Calculated properties

| compound | system | method | remark | result |
|---|---|---|---|---|
| CH3CHC(O)CHCCHC/Ru(0001) adsorption system | - | rev-vdW-DF2 | this method missed its lab check | formation energy referenced to gas-phase CH4, H2O and H2 5.79 eV |
| interstitial molecular N2 in amorphous InGaZnO4 quenched at 3 K/ps | average over void-adjacent sites, EF = EC, referenced to gas-phase N2 | HISS | a learned potential made the glass; not checked against measurements; without dispersion | charged-state formation energy (q = 0) 1.22 eV |
| BF/Mo(321) adsorption system | - | RPBE//rev-vdW-DF2 | the same calculation in rev-vdW-DF2 missed its lab check | formation energy referenced to gas-phase BH3, HF and H2 -2.35 eV |
| HCO adsorbed on C-precovered Rh(111) with 4.0 C atoms per nm² | slab area 1.01 × 10⁻¹⁴ cm² per cell | RPBE//rev-vdW-DF2 | the same calculation in rev-vdW-DF2 missed its lab check on clean surfaces | formation energy referenced to gas-phase CH4, H2O and H2 2.14 eV |